DFT results

Within LAK, Sn₂ZrSiO₆ (space group R3) (remark: doubtful: it includes the strain energy of another functional's geometry) is found to have a formation energy from the elements of -2.48 eV atom⁻¹.
FrAgS (space group Cmcm) was studied in rMS-RPBEl, where its formation energy from the elements equals -0.67 eV atom⁻¹.